compound & space group & system & expt. & functional & computed VBM–CBM gap [eV] \\
\hline
Nb₂Ta₂Ti & C2/m & - & - & HISS & 0.00 \\
S₂Se₃TeW₃ & Cm & - & - & vdW-DF3-opt2 & 0.77 \\
AgCa₆Pd₅ & - & film, in (010) orientation,, ≈15-Å-thick layer, film plane {110} in the underlying cubic frame, outermost Ca exchanged for Sr & - & MS-PBEl & 0.00 \\
Co5Cu & Pm & - & - & OFR2 & 0.00 \\
(110) CuPY surface & I4₁md & film thickness 6.9 Å & - & HSE06 & 0.00 \\
Be₆NiZn & R-3m & - & - & SG4 & 0.00 \\
(100) CdS₃Zn₂ surface & Imm2 & film thickness 7.7 Å & - & r2SCAN+D4 & 2.61 \\
AlCoRh₂ & - & film, in (11-20) orientation,, roughly 8 angstroms thick & - & r2SCAN & 0.00 \\
ScTe & P4/nmm & (110) surface, 14.1 Å film & - & PBEsol & 0.00 \\
Fe₂NiTe₂ & Ibam & two-dimensional structure, 1 ML & - & PBEsol+DMFT & 0.00 \\
dihafnium silicide (Hf₂Si) & - & film, in (100) orientation,, roughly 10 Å in thickness, outermost Hf sites occupied by Nb & - & HSE06 & 0.00 \\
N₂SbU₂ & I4/mmm & - & - & HSEsol & 0.00 \\
(100) AlMgPt₂ surface & I4/mmm & film thickness 8.2 Å & - & r2SCAN+rVV10 & 0.00 \\
SrScSn & - & (100) film, about 7 Å thick (on the ordered crystal's own axes) & - & rev-vdW-DF2 & 0.00 \\
(110) Ca₂InPd surface & P4/mmm & film thickness 5.0 Å & - & r2SCAN & 0.00 \\
Co₄Cu₄Ru & I4/mmm & - & - & PBEsol & 0.00 \\
BeCd2Te3 & Cmc21 & - & - & GLLB-SC & 2.32 \\
copper diselenide (CuSe₂) & P6₃/mmc & (11-20) slab, film thickness 9.5 Å & bulk CuSe2 (phase not stated): band gap 0 eV (a metal, no gap) & SCAN+rVV10 & 0.00 \\
HfTiS4 & P21 & - & - & SCAN+rVV10 & 0.57 \\
(110) As₂InK₂Li surface & Cmce & film thickness 14.8 Å & - & optPBE-vdW & 0.68 \\
(10-10) hcp tin surface & - & film thickness 11.7 Å & bulk Sn (α (gray tin), Fd-3m): band gap 0.0 eV (zero-gap) & HSE03+SOC & 0.00 \\
CaMgPt2Al & - & (100) film, about 10 Å thick & - & HSE06 & 0.00 \\
FeAu4 & I4/mmm & (101) surface, 8.4 Å film & - & PBEsol & 0.00 \\
Ga2GeBi & I-42d & (110) surface, 8.5 Å film & - & HISS & 0.00 \\
SrBiAs & Cmcm & - & - & HSE12 & 0.00 \\
SrHgO2 & R-3m & - & - & DD-RSH-CAM & 5.40 \\
In2HfSiO7 & Cm & - & - & HSE06 & 4.46 \\
ordered In₀.₈₇₅Ga₀.₁₂₅Se & R3m & two-dimensional structure, 1 ML & - & HSE06+D3 & 2.35 \\
InGa4P4As & R3m & - & - & r2SCAN & 1.40 \\
Mn12SiGe3 & Pm-3m & - & - & HSE06 & 0.00 \\
(11-20) Br₆CsPbTl surface & P312 & film thickness 15.1 Å & - & PBEsol & 1.34 \\
(100) CrV₈ surface & I4/mmm & film thickness 8.8 Å & - & LDA & 0.00 \\